First-principles data

Compound & Space group & Case & Theory & Remark & Ni–host binding energy for a single guest atom [eV] & Relaxation volume of one Ni interstitial [Å³] & Difference in total cell magnetic moment (with minus without one interstitial Ni atom) [μB] \\
\hline
IrGe$_4$ & P3$_1$21, No. 152 & interstitial Ni atom & r2SCAN & - & -0.40 & 9.5 & 0.00 \\
La$_2$MgNbO$_6$ & P2$_1$/c, No. 14 & interstitial Ni atom & r2SCAN & - & -3.41 & 10.7 & -2 \\
Hf$_5$ZrN$_5$ & C2/m, No. 12 & interstitial Ni atom & r2SCAN & - & -1.17 & 10.7 & 0.00 \\
Dy$_2$FeN$_3$ & Immm, No. 71 & interstitial Ni atom & r2SCAN & 4f moments left out & -3.38 & 12.2 & 0.00 \\
V$_{12}$Al$_3$C$_8$ & P6$_3$/mcm, No. 193 & interstitial Ni atom & r2SCAN & - & -1.49 & 9.7 & 0.00 \\
Ta$_2$Nb$_3$C$_4$ & C2/m, No. 12 & interstitial Ni atom & r2SCAN & - & -1.80 & 11.5 & 0.00 \\
Ti$_2$Ge$_3$Si & C222$_1$, No. 20 & interstitial Ni atom & r2SCAN & - & -0.57 & 17.3 & 0.00 \\
HfTa$_2$C$_2$ & Immm, No. 71 & interstitial Ni atom & r2SCAN & - & -1.63 & 9.8 & 0.00 \\